Calculated properties

KCdCl2Br (P4/mmm, #123) by PET-OMAD-S+D3(BJ) (machine-learned potential) → elastic stiffness constant C44 8.97 GPa, VRH Poisson's ratio 0.324, longitudinal sound speed in the polycrystalline material 3.896 km/s, polycrystalline transverse sound velocity 1.990 km/s, ΘD (elastic) 218.6 K
LaYO3 (P-6m2, #187) by DFT-LDA → calculated lowest direct band-gap energy E_dir 1.952 eV
BaSrCrNbO6 (F-43m, #216), no spin by GAM → atomic volume 12.9 Å^3/atom
Mg2TiSiN4 (Pmn21, #31) by HSE → calculated lowest direct band-gap energy E_dir 4.370 eV
TeSe3O (P1, #1) by HSE → calculated lowest direct band-gap energy E_dir 1.988 eV
AgCrRh2 (P4/mmm), on the lattice of MgCrRh2 by GGA-PBEsol → density of states within about 0.2 eV of the Fermi energy 1.048 states/eV per atom, average electron speed at the Fermi level 2.098 10⁵ m/s, spin polarisation near the Fermi level 48.29 %, maximum atom-resolved spin moment 1.548 μB
MnFe3Pt12 (Im-3m) by MACE-MPA-0 (machine-learned potential) (remark: not the ground state) → atomic volume 15.0 Å^3/atom
V3SSe5 (Cm) by rev-vdW-DF2 → formation enthalpy -0.77 eV atom⁻¹